First-principles data

Formula & Case & Theory & Remark & Photon energy at which the O K-edge absorption cross section first reaches 0.25 Mb [eV] & O K-edge XAS centroid (528–548 eV) [eV] & Photon energy of the 1st of 3 absorption maxima at the oxygen K edge [eV] & Photon energy of O K-edge absorption peak 2 of 3 [eV] & Energy position of peak 3 of 3 in the O K-edge absorption spectrum [eV] \\
\hline
amorphous In-Ga-Zn-O (In:Ga:Zn = 1:3:6) & O atom (neighbours Ga at 1.80 Å (which has 4 O), Zn at 1.90 Å (4 O), Zn at 2.13 Å (5 O)), defect-free, quenched sample 2, 1 eV broadening, energy scale calibrated to ZnO's measured peak & LAK with a full core hole on r2SCAN geometries & such values missed their lab check; a learned potential made the glass & 531.74 & 538.53 & 535.2 & 537.6 & 545.5 \\